DFT results

Q: What does DFT-r2SCAN give for cubic Hf9Zn7 in Pm-3m?
A: The density is 11.74 g/cm³, the energy above competing phases is 75 meV/atom, the cohesive energy is 4.38 eV/atom and the states at Fermi level is 0.63 per eV per atom.

Task: estimate the DFT-r2SCAN result for monoclinic Sr2Y2Se5 in C2/m.
Answer: computed least direct gap 2.37 eV

Q: What does DFT-r2SCAN give for K3Na3Ba2Sr4Ir18Ge18 in Cmm2?
A: The formation energy is -0.57 eV/atom.

Q: What does r2SCAN+U give for tetragonal CrOsO4 in I4_1md?
A: The formation energy is -1.72 eV/atom.

Task: estimate the DFT-r2SCAN result for the (21-31) surface plane of rhombohedral Ti6Mo2Ge in R-3.
Answer: surface energy 2.07 J/m2

Task: estimate the r2SCAN+rVV10 result for monoclinic Ti3NbP5 in C2/m.
Answer: formation energy -0.95 eV/atom

Task: estimate the r2SCAN+rVV10 result for orthorhombic Sr2PdPt in Amm2.
Answer: shear modulus 24 GPa and Young's modulus 64 GPa

Q: What does r2SCAN+U give for orthorhombic TaMo2O6 in Pna2_1?
A: The shear modulus is 77 GPa and the Young's modulus is 206 GPa.

Task: estimate the DFT-r2SCAN result for Sc5MgSi in P-1.
Answer: formation energy -0.24 eV/atom

Task: estimate the DFT-r2SCAN result for VRe2Mn in Fm-3m.
Answer: density 14.48 g/cm³, energy above competing phases 92 meV/atom, cohesive energy 5.89 eV/atom and states at Fermi level 0.61 per eV per atom

Task: estimate the r2SCAN+U result for monoclinic Hf2TiO5 in P2_1/c.
Answer: density 9.02 g/cm³ and energy above competing phases 89 meV/atom

Task: estimate the r2SCAN+D4 result for triclinic C26H26O2N10S14 in P-1.
Answer: density 1.66 g/cm³ and energy above competing phases 288 meV/atom

Q: What does a test of r2SCAN+U's magnetic order (no splitting calculated) give for orthorhombic copper(II) chromate in Cmcm?
A: The mean altermagnetic splitting in HSE06 is 0.000 eV.

Task: estimate the DFT-r2SCAN result for orthorhombic Mg5O3 in Immm.
Answer: computed least direct gap 0.13 eV

Task: estimate the DFT-HSE06 result for SnS6 in P-1.
Answer: computed band gap 1.61 eV

Q: What does DFT-r2SCAN give for orthorhombic BaCuGaP2 in Pnma?
A: The net magnetic moment is 0.00 μB/atom.